DFT results

monoclinic Nb2O5(100)/cubic AlP(110) was studied in r2SCAN+rVV10 with HSE06 band edges, where its valence band offset (Nb2O5 relative to AlP) equals -2.33 eV and its conduction band offset (Nb2O5 relative to AlP) equals -0.487 eV.

Within r2SCAN+rVV10 with HSE06 band edges, tetragonal BaAu2O4(110)/cubic CsCl(110) is found to have a valence band offset (BaAu2O4 relative to CsCl) of 1.31 eV and a conduction band offset (BaAu2O4 relative to CsCl) of -2.28 eV.

a film of hexagonal NiSb(0001) on tetragonal BaO2(110), fit 3 was studied in r2SCAN+rVV10 with HSE06 band edges (remark: this method failed a lab check: a barrier's change between two metals on one substrate), where its Schottky barrier height for electrons equals 0.758 eV and its Schottky barrier height for holes equals 3.10 eV.

Within r2SCAN+rVV10, a monoclinic GdTaO4(001)/orthorhombic AlGaN2(100) [wurtzite (11-20)] junction is found to have a W_sep of 3.16 J m⁻², a shortest interfacial contact distance of 1.78 angstrom and an interface dipole barrier of 0.594 eV.